Computed values

r2SCAN+SOC predicts that hole-type charge carriers in Ca₃In₂P₄ (space group Pnnm) has a largest ratio of power factor to scattering time at 300 K of 4.4 ×10¹⁰ W/(m K² s), a largest ratio of power factor to scattering time at 600 K of 14 ×10¹⁰ W/(m K² s) and a largest ratio of power factor to scattering time at 900 K of 26 ×10¹⁰ W/(m K² s).

r2SCAN and r2SCAN+rVV10 predicts that gamma-GaSe has a no of 2.726 and a refractive index for polarisation parallel to the c-axis of 2.393. When GaSe (phase not stated) is measured, the refractive index is 2.98 (single crystal, at 694 nm, in the basal plane, 293 K) and the refractive index is 2.74 (single crystal, at 632.8 nm, along c).

r²SCAN gives YAg2ScSe4 (space group P2/m) (remark: has imaginary modes; without LO-TO splitting) a maximum zone-center phonon frequency (no LO-TO splitting) of 232 1/cm.

r2SCAN+rVV10 gives beta-MgCl₂ (space group P3̄m1) (for T = 300 K) a 50% thermal conductivity accumulation frequency of 86 1/cm and a 90% thermal conductivity accumulation frequency of 175 1/cm.

r²SCAN gives Gd₆WO₁₂ (space group R3̄) (for T = 600 K) a frequency at which the normalised accumulated lattice thermal conductivity for 100 nm crystallites reaches 50% of 57 1/cm and a frequency at which the normalised accumulated lattice thermal conductivity for 100 nm crystallites reaches 90% of 284 1/cm.

r²SCAN gives MgCd₃O₄ (space group Cmmm) an average on-site harmonic force constant for magnesium of 102 N/m, an average on-site harmonic force constant for cadmium of 149 N/m and an average on-site harmonic force constant for oxygen of 122 N/m.

r2SCAN+rVV10 gives InAlTe₂ (space group I4/mcm) a calculated smallest direct gap of 0.10 eV and a calculated energy gap including spin-orbit interaction of 0.00 eV.

HSE06+SOC predicts that Ag₃O (space group P3̄1m) has a thermoelectric power of the undoped crystal parallel to the a axis at 300 K of -88 μV K⁻¹, a thermoelectric power of the undoped crystal parallel to the a axis at 600 K of -69 μV K⁻¹, a thermoelectric power of the undoped crystal parallel to the a axis at 900 K of -56 μV K⁻¹, a Seebeck coefficient Sc of the undoped material at 300 K of -151 μV K⁻¹, a Seebeck coefficient Sc of the undoped material at 600 K of -136 μV K⁻¹ and a Seebeck coefficient Sc of the undoped material at 900 K of -128 μV K⁻¹.